Simulation summary

* Sr3Co2O5Cl2 (Imm2): r²SCAN+U second-order elastic constant C44 38.4 GPa, second-order elastic constant C55 77.0 GPa, second-order elastic constant C66 42.9 GPa
* C12H20Si2 (C2221): r²SCAN+rVV10 G 4.0 GPa, Young's modulus 10.5 GPa, Poisson ratio 0.32, density 1.15 g/cm³, bulk modulus −V(∂P/∂V) 9.2 GPa, universal anisotropy index A^U 2.8